DFT results

At the HSEsol level, a nanosheet of cadmium fluoride (parallel-stacked bilayer, F on top of Cd) shows an electron affinity χ of 4.86 eV.
At the GGA-PBEsol level, NaLiSe2 [P3m1] shows an average volume per atom of 21.9 Å³ per atom.
At the GGA-PBE level, a nanosheet of niobium disulfide (parallel-stacked bilayer, S on top of Nb) shows an electron work function of 5.46 eV.
At the DFT-LDA level, TaNbSeSTe<sub>2</sub> [P3m1] (2/2 superlattice) (remark: doubtful: the average over energy may be far from the value at the Fermi level itself, and can even change the other way) shows a density of electronic states g(E) within roughly 0.4 eV on either side of the Fermi level of 0.725 states/eV per atom.